Calculated properties

Within r²SCAN+D3(BJ), YAl2B3N6 in P-6m2 is found to have a ρ_calc of 3.122 g/cm^3, a mean nearest-neighbor separation of 1.756 angstrom, an a of 3.011 angstrom, a unit-cell edge length c of 17.57 angstrom and a ⟨d_NN⟩ (Y site, 3-fold coordination) of 1.738 angstrom.